Computed values

- diamond cubic Si, S_Si–Zn_Si complex, ground-state structure at each charge state q: DFT-HSE06 (remark: a charge isn't stable at this strain) formation energy shift for q = +1 at EF = EV under +2% in-plane biaxial strain on (001), energetically preferred orientation 41 meV